DFT results

According to rev-vdW-DF2, HCl(ads) on clean Pd(111) (coverage 0.95 per nm², reacted: split into Cl (on Pd) and H (on Pd), 1 Cl-H bond opened) has a shortest bond from adsorbate Cl to surface Pd of 2.40 Å.